{"formula": "Na2SnF6", "sg": "P-31m", "case": "Hg substituting for Na, 1 in 6", "xc": "MS-B86bl", "total spin magnetic moment of the cell [μB]": 0.998, "maximum local spin moment [μB]": 0.473}
{"formula": "CsH4MnO2F4", "sg": "C2/c", "case": "neutral H vacancy (site 2 of 2), 24-atom cell", "xc": "DFT-HSE06", "calculated gap between the highest occupied and lowest unoccupied levels [eV]": 3.352, "total spin magnetic moment of the cell [μB]": 7, "maximum local spin moment [μB]": 3.761}